First-principles data

| crystal | symmetry | system | method | remark | lowest principal value of the saddle's elastic dipole less the ground state's orientation average (positive if it expands the crystal) [eV] | middle principal value of the saddle's elastic dipole less the ground state's orientation average (positive if it expands the crystal) [eV] | highest principal value of the saddle's elastic dipole less the ground state's orientation average (positive if it expands the crystal) [eV] |
|---|---|---|---|---|---|---|---|
| B3 AlAs | - | Ge_i diffusion, path: the lowest for long-range travel, charge +2 | DFT-PBEsol | not checked against measurements | -3.4 | 6.5 | 6.5 |
| zinc-blende SZn | F-43m | Co_i diffusion, path: the lowest for long-range travel, charge +1 | hybrid DFT (HSE06) | not checked against measurements | 1.7 | 3.2 | 4.3 |
| zircon (O4SiZr) | - | vacancy-assisted diffusion of substitutional nitrogen on oxygen sites, path: the lowest for long-range travel, charge -1 | hybrid DFT (HSE06) | a rival form or path lies close; not checked against measurements | 10.1 | 13.4 | 20.5 |
| sinoite (N2OSi2) | - | W_i diffusion, path: the lowest for long-range travel along one line, charge +2 | hybrid DFT (HSE06) | a change of spin could lower the barrier; the supercell may bias an open shell's anisotropy; not checked against measurements | -2.5 | 3.8 | 7.5 |